Computed values

At the DFT-PBEsol level, tetragonal Ti2CuAg (P4/mmm) (remark: doubtful) shows a mean Fermi velocity of 3.086 10⁵ m/s.